Simulation summary

ErTbRb2Te4 (space group P2/m) by r²SCAN+rVV10 => Er–Te nearest-neighbor distance 3.07 Å, Tb–Te nearest-neighbor distance 3.10 Å, Rb–Te nearest-neighbor distance 3.60 Å
Rb2Li2RhO4 (space group C2/m) by r2SCAN => local magnetic moment on Rh 0.55 μB
C14H18O10S2 (space group P-1) by r²SCAN+rVV10 shifted to the HSE06 gap => E_onset (direct absorption, α = 1/μm) 4.35 eV, computed energy difference ΔE (absorption onset minus band gap) 0.07 eV, E_onset (direct absorption, α = 10/μm) 4.63 eV, linear absorption coefficient (direct transitions, 589 nm) 0.00 per μm, η_max of an ideal 0.5 μm thick solar cell (direct transitions only) 0.0 %
Ni3TaSe4 (space group P-43m) by r2SCAN => volume magnetization μ_0M 0.21 T, DOS spin polarization at E_F -98 %
Ag3Pd2 (space group P21/m) by r2SCAN => unscreened Drude plasma energy 5.45 eV, lowest bare plasma energy over all polarisations 4.72 eV, plasmonic FOM (−Re ε/Im ε) at 633 nm 0.50, solar absorptance α_s (opaque) 34 %, visible light transmittance of a 10 nm film 29 %, width of the hyperbolic frequency range 0.00 eV
Rh3RuLa2P4 (space group P-4m2) by r2SCAN => bare plasma frequency ω_pl 3.51 eV, root mean square (RMS) electron velocity on the Fermi surface 4.34 ×10⁵ m/s, electrical resistivity times electron MFP 18.7 ×10⁻¹⁶ Ω m², smallest intraband plasma frequency 1.77 eV, maximum plasma frequency 4.11 eV, figure of merit ρλ along the optimal transport axis 13.7 ×10⁻¹⁶ Ω m²
MnCu2S3 (space group Fdd2) by r2SCAN => ρλ figure of merit along the worst transport axis 18.2 ×10⁻¹⁶ Ω m², transport spin polarization P_t 100 %
InHo3S6 (space group Pnnm) by r2SCAN => holmium 5d occupation number per atom 1.8, indium 5s occupation number per atom 0.9, mean energy of the filled indium 5s states measured from the valence band edge -6.34 eV, indium 5p occupation number per atom 1.6, sulfur 3p occupation number per atom 4.7, mean energy of the filled sulfur 3p states measured from the valence band edge -2.37 eV
GaPd5 (space group Cmmm) by r2SCAN => L* value 84, colour parameter a* 1, color parameter b* 5, C* (CIELAB color) 6
Cu2Ca3 (space group Cmc21) by r²SCAN+rVV10 => ε″ (interband, 0.5 eV) 107, ε″ (interband, 0.75 eV) 51, ε″ (interband, 1 eV) 26, ε″ (interband, 1.25 eV) 17, ε″ (interband, 1.5 eV) 12, ε″ (interband, 2 eV) 6.0
Cu3SrO4 (space group Pm-3n) by r2SCAN => ratio of bulk modulus to shear modulus 1.99, compressional wave velocity 6.45 km s⁻¹, shear sound velocity 3.53 km s⁻¹, v_m 3.94 km s⁻¹, Debye temperature 521 K, κ_min 1.5 W m⁻¹ K⁻¹
W14TaHf (space group Cmmm) by r2SCAN => R at λ = 450 nm 52 %, R at λ = 550 nm 55 %, R at λ = 633 nm 58 %, R at λ = 650 nm 59 %